Calculated properties

When an O atom (bonded to 1 In, 2 Ga and 1 Zn; 3.86 Å from the defect) at an O vacancy holding one H (charge +1; as H on metal; the missing O was bonded to 2 Ga and 2 Zn; nearest metals Zn at 1.7 Å, Ga at 1.7 Å, Ga at 2.3 Å, Zn at 2.6 Å and Zn at 3.6 Å) in amorphous InGaZnO4 is calculated with r²SCAN (remark: such values missed their lab check; a learned potential made the glass), the ¹⁷O C_Q is 3.69 MHz and the η (EFG) is 0.58.